DFT results

Formula & Symmetry & System & Theory & Remark & Surface formation energy with respect to the bulk and H₂ molecules [J/m2] \\
\hline
Sn3Ge2Si & I-4m2 & (100) surface, 4.3 Å film, hydrogen-capped & r2SCAN & - & 0.373 \\
Ge5Si & P21/m & (100) surface, 13.8 Å film, hydrogen-capped & optB88-vdW & doubtful: it includes the strain energy of another functional's geometry & 0.613 \\
(010) SnGe₅ surface & P2₁/m, no. 11 & 4.1 Å film, hydrogen-capped & HSE06 & doubtful: it includes the strain energy of another functional's geometry & 0.282 \\
hexagonal diamond Si & P63/mmc & (10-11) surface, 10.3 Å film, hydrogen-capped & LDA & doubtful: it includes the strain energy of another functional's geometry & 0.219 \\
Ge2Si & C2 & (001) surface, 12.1 Å film, hydrogen-capped & PET-OMat-S (machine-learned potential) & - & 0.270 \\